CaAuAl [No. 62] | r2SCAN meta-GGA | near-Fermi-level density of states (DOS, window half-width ≈ 0.4 eV): 0.407 states/eV per atom